| Crystal | Space group | System | Theory | Result |
|---|---|---|---|---|
| rhombohedral GaN8ScY6 | No. 166 | carbon-on-nitrogen substitution (site 2 of 4), 1 in 24 | DFT-r2SCAN | unit cell dimension a 3.398 Å; lattice parameter c 65.68 Å; average nearest-neighbor distance at the 6-coordinate dopant site 2.471 Å; relative change in volume per atom 0.530 % |
| NaSr2RuO6 | P21/c | neutral O vacancy (site 2 of 3), 40-atom cell, from the pure elements | DFT-PBEsol | defect formation energy 0.68 eV |
| monoclinic HfMo2N2Ti | No. 6 | - | DFT-r2SCAN | unit cell dimension a 4.788 Å; b-axis length 3.000 Å; lattice parameter c 5.315 Å |
| cubic GaInLa2 | No. 225 | (110) slab, 8.1 Å film | DFT-HSE06 | work function φ 3.42 eV |